PtAu5 (Cmmm, No. 65), -3.6% biaxial strain in the (100) plane | HSE06 | volume 16.8 Å^3/atom
CoPt7 (Fm-3m, No. 225) | PET-OMat-S (machine-learned potential) | ΔE_f -0.03 eV per atom
MgAuAl4 (C2/m, No. 12) | HSE06 | volume 17.1 Å^3/atom
AlIn5N6 (R3, No. 146) | PET-OMAD-S (machine-learned potential) | ΔE_f -0.24 eV per atom
ordered PtAl0.25Ga0.75Ge (P-43m, No. 215), -1% uniaxial strain along [001] | r2SCAN | mass per unit volume 10.28 g/cm3 | nearest-neighbor distance averaged over all atoms 2.567 Å | shortest center-to-vertex distance in the Al coordination polyhedron 2.544 Å | d_max from Al to its first coordination shell 2.544 Å | average strain perpendicular to the loading direction 0.436 %
AuCoS2 (R-3m, No. 166) | r2SCAN | ΔE_f -0.47 eV per atom
AlS (P63/mmc, No. 194) | rVV10 | lowest zone-center optical phonon frequency (negative if imaginary) 26.88 cm-1
CsGeSbBr6 (P312, No. 149) | r2SCAN | ΔE_f -1.07 eV per atom